With PET-OMAD-S (machine-learned potential), we obtain for Ga3BiSb2Se6Te3 in P31m, trigonal (remark: doubtful: it includes the strain energy of another functional's geometry) a GaSbSe2Te–GaBiSe2Te mixing energy (P3m1 endmembers as reference) of -0.607 meV/atom.